Crystal; Space group; System; Functional; Remark; Spin-up minus spin-down electron count in the atom's Voronoi cell [electrons]
diamond cubic Si; Fd-3m; Ga on Si's site next to interstitial Fe, charge +1, spin 2, about Cs symmetry, nucleus: Si with 4 Si at 2.36 to 2.42 Å and 1 Fe at 2.72 Å, 2.72 Å from the atom with the most spin; PBEsol on HSE06 geometries; -; 0.033
beta-silicon nitride; -; interstitial gold atom (Au_{i}), charge 0, spin 1/2, about C3h symmetry, nucleus: Si with 4 N at 1.73 Å, 6.06 Å from the atom with the most spin, mean of 6 alike; DD-PBE0 on HSE06 geometries; -; 0.000
3C-SiC; F-43m; interstitial N, 3C polytype, charge +2, spin 1/2, about C2v symmetry, nucleus: C with 1 N at 1.26 Å and 2 Si at 1.89 Å, 1.26 Å from the atom with the most spin; r2SCAN on HSE06 geometries; -; 0.144
alpha-quartz silica; -; interstitial silver atom (Ag_{i}), charge +2, spin 1/2, about C2 symmetry, nucleus: Si with 4 O at 1.59 to 1.66 Å, 3.36 Å from the atom with the most spin, mean of 2 alike; r2SCAN on HSE06 geometries; -; -0.001
zircon-type hafnium silicate; -; substitutional phosphorus on the silicon site (P_{Si}), charge -2, spin 1/2, about C1 symmetry, nucleus: Si with 4 O at 1.66 to 1.75 Å and 1 P at 2.44 Å, 2.44 Å from the atom with the most spin; DD-PBE0 on HSE06 geometries; this charge is never the stable one; 0.040
zinc-blende SiGe; -; native silicon interstitial (Si_{i}), an ordered alloy, charge +1, spin 1/2, about C1 symmetry, nucleus: Ge with 3 Si at 2.37 to 2.44 Å and 1 Ge at 2.49 Å, 3.5 Å from the atom with the most spin; PBEsol on HSE06 geometries; "this charge is never the stable one; sensitive to the k-mesh"; 0.063
HZO; #7; substitutional nitrogen on the oxygen site (N_{O}), polar orthorhombic phase, Hf and Zr in alternate (001) planes, charge +2, spin 1/2, on the O site with 2 Hf and 1 Zr at a mean 2.11 Å, about C1 symmetry, nucleus: Hf with 6 O at 1.99 to 2.29 Å and 1 N at 2.10 Å, 2.1 Å from the atom with the most spin; r2SCAN on HSE06 geometries; -; -0.001
IGZO; #10; zinc vacancy defect paired with substitutional hafnium on the indium site (Vac_{Zn}–Hf_{In}), Ga and Zn ordered in rows, charge 0, spin 1/2, on the In site with 6 O at a mean 2.19 Å, about C1 symmetry, nucleus: Hf with 7 O at 2.00 to 2.44 Å, part of the defect, 4.31 Å from the atom with the most spin; PBEsol on HSE06 geometries; this charge is never the stable one; -0.001
disilicon dinitride oxide; #36; silicon vacancy defect paired with substitutional fluorine on the oxygen site (Vac_{Si}–F_{O}), charge -1, spin 1, about C1 symmetry, nucleus: Si with 1 O at 1.62 Å and 3 N at 1.69 to 1.74 Å, 3.41 Å from the atom with the most spin; r2SCAN on HSE06 geometries; -; 0.000
monoclinic hafnium oxide; #14; substitutional titanium on the hafnium site (Ti_{Hf}), charge -2, spin 1, about C1 symmetry, nucleus: Ti with 7 O at 2.14 to 2.34 Å, part of the defect and with the most spin; DD-PBE0 on HSE06 geometries; -; 1.599
gallium arsenide; -; gallium vacancy defect paired with substitutional oxygen on the arsenic site (Vac_{Ga}–O_{As}), charge -1, spin 1/2, about Cs symmetry, nucleus: Ga with 4 As at 2.46 to 2.50 Å, 2.47 Å from the atom with the most spin, mean of 2 alike; r2SCAN on HSE06 geometries; -; 0.034
rutile SnO2; P42/mnm; Ga on Sn's site, charge +1, spin 1, about C2v symmetry, nucleus: Sn with 6 O at 2.05 to 2.09 Å, 3.57 Å from the atom with the most spin, mean of 4 alike; PBEsol on HSE06 geometries; not a gapped ground state in this method; -0.001